First-principles data

HgCdSTe (R3m), (11-20) surface, 4.4 Å film by r2SCAN => ionization energy 5.67 eV
LuTlPI (R3m), ultrathin sheet, 2-layer slab by rev-vdW-DF2 (remark: doubtful) => electron affinity 4.08 eV
tetrataenite (NiFe), (110) facet, film thickness 10.5 Å by PBE (remark: doubtful: it includes the strain energy of another functional's geometry) => surface energy 2.54 J/m2
AgPtNi2Cd3Sn3 (Pm) by MACE-MPA-0 (machine-learned potential) => shear modulus (Hill average) 25.18 GPa, Young's modulus (Hill average) 68.03 GPa, highest zone-centre vibration of the computed cell 181.9 cm⁻¹, energy of mixing from Pt2Ni2Cd3Sn3 and Ag2Ni2Cd3Sn3 in the Pm structure 5.338 meV/atom, Poisson's ratio (Hill average) 0.351, longitudinal speed of sound in a polycrystal 3.442 km/s